Calculated properties

Calculations on the band of the skeletal bend at CH bonded to two C and Ru (mixed with the antisymmetric Ru-C stretch of CH bonded to two C and Ru; the 3rd highest in wavenumber of 4 such; 2 modes per cell) at the reacting site after the step RuCp2 → C10H9Ru* + H* (RuCp2 dissociates at a C-H bond of a ring) on pristine Ru(0001) (simulation cell of 1.0 nm²) with PBEsol (remark: not checked against measurements; the product may have lower forms) yield an out-of-plane IR intensity per cell of 0.0 km/mol.
With PBEsol, we obtain for the band of the bend of OH bonded to Si (mixed with the Si-O stretch of OH bonded to Si; one mode per cell) at the reacting site before the step O-HfBr3* + H2S → O-HfBr2(SH)* + HBr (earlier: HfBr4 binds at O-H and loses Br as HBr) on α-cristobalite SiO2(101) with 4.9 single silanols per nm² (1.6 nm² cell) (remark: not checked against measurements) an out-of-plane IR intensity per cell of 39 km/mol.